Simulation summary

Task: estimate the HISS result for interstitial O near the Al2O3/Al0.25Ga0.75N(0001) interface (3.8 Å into the amorphous Al2O3 from interface 1, the Ga face, (0001), of Al0.25Ga0.75N against Al2O3, bonded to 2 Al + 1 O at charge 0, bonded to 3 Al at charge -2, Fermi level at the VBM of Al0.25Ga0.75N, against O2 molecules) (remark: one site in one model; not checked against measurements).
Answer: formation energy (charge 0) 0.44 eV, formation energy (charge -1) 2.67 eV and formation energy (charge -2) 4.29 eV

Task: estimate the rev-vdW-DF2 result for CH3CH2CCHCCHCH on the Co/Si-terminated (110) surface of CoSi2 (remark: this method missed its lab check).
Answer: formation energy (against CH4(g) and H2(g)) 5.60 eV

Task: estimate the r²SCAN+rVV10//rev-vdW-DF2 result for RuCl(CO)3 on the Al/Ru-terminated (110) surface of RuAl (remark: the same calculation in rev-vdW-DF2 missed its lab check; the slab's lower magnetic state isn't used).
Answer: formation energy (against Ru(s), CH4(g), H2O(g), HCl(g) and H2(g)) 1.91 eV

Q: What does r²SCAN give for an O vacancy near the interface of amorphous La2O3 on amorphous SiO2 (4.1 Å into the amorphous La2O3 from interface 1, at a site bonded to 4 La, Fermi level at the VBM of amorphous La2O3, against O2 molecules) (remark: one site in one model; a nearby site is lower; a lower state of another sort isn't counted; a lower structure may be missing; not checked against measurements)?
A: The formation energy (charge +2) is 0.42 eV.

Q: What does HSE06 give for an O vacancy near the interface of amorphous SiO2 on β-Ga2O3(-201) (3.0 Å into the amorphous SiO2 from interface 1, at a site bonded to 2 Si, Fermi level at the VBM of β-Ga2O3, against O2 molecules) (remark: one site in one model; not converged with the cell's size; not checked against measurements)?
A: The formation energy (charge +2) is -0.49 eV.

Task: estimate the HSE06 result for an As vacancy near the interface of Al2O3 on In-terminated InAs(001) (8.2 Å into the InAs from interface 2, the lower cation-terminated (001) face of InAs against Al2O3, at a site bonded to 4 In, Fermi level at the VBM of InAs, against grey As) (remark: one site in one model; not checked against measurements).
Answer: formation energy (charge +3) 2.17 eV, formation energy (charge +2) 2.46 eV, formation energy (charge +1) 2.15 eV, formation energy (charge 0) 2.89 eV and formation energy (charge -1) 3.42 eV

Q: What does HISS give for O_i near the a-Al2O3/a-InGaZnO4 interface (6.0 Å into the amorphous InGaZnO4 from interface 2, bonded to 2 O at charge +2, bonded to 1 Ga + 3 In + 1 Zn at charge -2, Fermi level at the VBM of amorphous InGaZnO4, against O2 molecules) (remark: one site in one model; includes a wider rearrangement of the stack; not converged with the cell's size; not checked against measurements)?
A: The formation energy (charge +2) is -2.38 eV and the formation energy (charge -2) is 5.51 eV.

Task: estimate the RPBE//rev-vdW-DF2 result for SiFCH3 on Si-terminated Mo5Si3(110) (remark: the same calculation in rev-vdW-DF2 missed its lab check).
Answer: formation energy (against CH4(g), SiH4(g), HF(g) and H2(g)) -1.13 eV

Task: estimate the RPBE//rev-vdW-DF2 result for CCC adsorbed on Al/Cu-terminated θ-CuAl2 (101) slab (remark: the same calculation in rev-vdW-DF2 missed its lab check; the surface itself rearranges).
Answer: formation energy (against CH4(g) and H2(g)) 6.69 eV

Q: What does HSE06 give for C on Si's site near the interface of pseudomorphic Si0.75Ge0.25 on Si(001) (2.0 Å into the Si from interface 1, at a site bonded to 4 Si, Fermi level at the VBM of Si0.75Ge0.25, against graphite and Si) (remark: one site in one model; not checked against measurements)?
A: The formation energy (charge 0) is 1.55 eV.

Q: What does r²SCAN+rVV10//rev-vdW-DF2 give for Hf(cyclo[CCHCHCHCH])(CH3)2Cp adsorbed on Hf/N-terminated HfN(100) (remark: the same calculation in rev-vdW-DF2 missed its lab check)?
A: The formation energy (against Hf(s), CH4(g) and H2(g)) is 9.15 eV.

Q: What does RPBE//rev-vdW-DF2 give for CoCl_ad on the CoAl(110) facet terminated by both Al and Co and already bearing H adatoms at an areal density of 6.6 nm⁻² (0.91 nm² cell) (remark: the same calculation in rev-vdW-DF2 missed its lab check on clean surfaces)?
A: The formation energy (against Co(s), HCl(g) and H2(g)) is -0.51 eV.